First-principles data

bare Cu(111), ordered monolayer of the thiol C12H26S (R-SH → RS* + ½ H2, R = dodecyl) by BEEF-vdW on rev-vdW-DF2 geometries (remark: this kind of calculation missed its lab check; without the metal adatoms that real thiolates bind) -> surface density that minimises the energy per adsorbed molecule (3.64, 4.55 and 5.21 compared) 4.55 molecules/nm²
bare monoclinic HfO2(-111), ordered monolayer of the thiol C7H8S (R-SH → RS* + H*, R = benzyl, H* on a surface anion) by BEEF-vdW on rev-vdW-DF2 geometries (remark: this kind of calculation missed its lab check; at one density or more, protons moved, so the layer isn't quite the equation's product) -> preferred areal density based on per-molecule energy (2.29 versus 4.58) 2.29 molecules/nm²